DFT results

* lutetium cobalt boride (LuCo3B2) in P6/mmm, no. 191, Sc_Lu center, site fraction 1/6: DFT (PBEsol) energy of substitution -0.12 eV
* tin(II) sulfide in P2_1/m, no. 11, P_S center, site fraction 1/16: r2SCAN+rVV10 energy of substitution 1.70 eV
* Mg2Rh9Zn in P4/mmm, Ru substituting for Rh (site 1 of 4), 1 in 36: DFT (PBEsol) energy of substitution 0.49 eV
* Mg-Zr-Pt-Pd compound MgZrPtPd in F-43m, no. 216, In_Mg center, site fraction 1/8: r2SCAN meta-GGA energy of substitution 0.14 eV
* ZrNiCuAl in F-43m, Pb substituting for Al, 1 in 8: BLYP (remark: doubtful: it includes the strain energy of another functional's geometry) energy of substitution 1.91 eV
* Ga8Te5S3 in P3m1, Se substituting for S (site 2 of 3), 1 in 9: HSE06+D3(BJ) energy of substitution 0.11 eV
* eta-Cu2Ti4O, Co_Cu center, site fraction 1/8: r2SCAN meta-GGA energy of substitution -0.41 eV
* SrScAgTe3 in P21/m, Mg substituting for Ag, 1 in 4: PET-MAD-S 1.6 (machine-learned potential) energy of substitution -1.08 eV